{"compound": "Ti5Fe4In", "space_group": "P4/mmm", "method": "r²SCAN", "saturation magnetization [T]": 0.13, "spin polarization P at the Fermi energy [%]": -20}
{"compound": "Y5Zn2", "space_group": "C2/c", "method": "r²SCAN", "saturation magnetization [T]": 0.035, "spin polarization P at the Fermi energy [%]": 36}
{"compound": "Eu3PaO6", "space_group": "R-3", "method": "r²SCAN", "saturation magnetization [T]": 1.37, "spin polarization P at the Fermi energy [%]": 100}
{"compound": "RbCoNpSe3", "space_group": "P21/m", "method": "r2SCAN+rVV10", "saturation magnetization [T]": 0.014, "spin polarization P at the Fermi energy [%]": 41}
{"compound": "Ba2LaTeO6", "space_group": "C2/m", "method": "r²SCAN", "saturation magnetization [T]": 0.038, "spin polarization P at the Fermi energy [%]": 19}
{"compound": "LuFe2Si2", "space_group": "I4/mmm", "method": "r²SCAN", "saturation magnetization [T]": 0.77, "spin polarization P at the Fermi energy [%]": 4}
{"compound": "TiNi12Ga3", "space_group": "P4/mmm", "method": "r²SCAN", "saturation magnetization [T]": 0.17, "spin polarization P at the Fermi energy [%]": -69}
{"compound": "Na2HfReO6", "space_group": "I4/m", "method": "r²SCAN", "saturation magnetization [T]": 0.032, "spin polarization P at the Fermi energy [%]": 14}
{"compound": "Nb4MoMn5", "space_group": "P4/mmm", "method": "r²SCAN", "saturation magnetization [T]": 0.26, "spin polarization P at the Fermi energy [%]": 37}
{"compound": "Cu3CoS4", "space_group": "I-42m", "method": "r²SCAN", "saturation magnetization [T]": 0.13, "spin polarization P at the Fermi energy [%]": 11}
{"compound": "Co2Ni2Ir5", "space_group": "C2/m", "method": "r²SCAN", "saturation magnetization [T]": 0.70, "spin polarization P at the Fermi energy [%]": -15}
{"compound": "YFeGe3", "space_group": "I4mm", "method": "r²SCAN", "saturation magnetization [T]": 0.071, "spin polarization P at the Fermi energy [%]": -25}